Computed values

Within HSE06, rhombohedral Au2AsSe (space group R-3m) is found to have a density of states within about 0.2 eV of the Fermi level of 0.369 states/eV per atom and a mean Fermi velocity of 8.649 10⁵ m/s. Within GGA-PBEsol, tetragonal CuMnYSb2 (space group I-4m2) (remark: not the ground state) is found to have a density of states within about 0.2 eV of the Fermi level of 0.738 states/eV per atom, a spin polarisation near the Fermi level of -48.59 %, a largest spin moment on one atom of 3.250 μB, a magnetocrystalline anisotropy (positive for an easy axis) of -0.173 meV/atom, a magnetocrystalline anisotropy per volume (positive for an easy axis) of -1.341 MJ/m³ and an orbital moment of the most magnetic element of 0.038 μB. hexagonal ZnPt2 (space group P63/mmc) was studied in HSE06, where its density of states within about 0.2 eV of the Fermi level equals 0.449 states/eV per atom. Within r2SCAN+rVV10, TiMnAu6 (space group C2/m) is found to have a density of states within about 0.2 eV of the Fermi level of 0.446 states/eV per atom, a spin polarisation near the Fermi level of -0.50 % and a largest spin moment on one atom of 4.438 μB.